Simulation summary

triclinic phosphorus nitride imide (PN<sub>2</sub>H) (P1); r²SCAN, of the electrons alone, at long wavelengths; optical refractive index: 1.614; birefringence: 0.012
tetragonal NbCo<sub>4</sub>Be<sub>2</sub>Si<sub>2</sub> (I4/mmm); r2SCAN; decomposition energy ΔE<sub>d</sub> (compound minus competing phases): 30 meV/atom; DOS at E<sub>F</sub>: 0.32 per eV per atom
Ra7SrO8 (P4/mmm); r²SCAN+rVV10; shear modulus μ: 35 GPa; Young's modulus: 90 GPa
Mn4Pd6Hg5B4 (Immm); r2SCAN; volume: 13.7 Å^3/atom
orthorhombic Mg<sub>2</sub>HfZrN<sub>4</sub> (Imma); HSE06; theoretical electronic band gap: 1.77 eV
DyNi4B4 (P42/nmc); PBE; volume: 10.0 Å^3/atom
B2 ScPt (Pm-3m); r2SCAN; mass per unit volume: 11.25 g/cm3; E<sub>coh</sub> per atom: 6.16 eV per atom; DOS at E<sub>F</sub>: 0.54 per eV per atom
tetragonal BaMnSiTe<sub>4</sub> (I-4); r²SCAN+rVV10; volume: 35.1 Å^3/atom